GaAl4P4As in Cm, (010) surface, 7.8 Å film | r2SCAN | ionization potential: 5.9 eV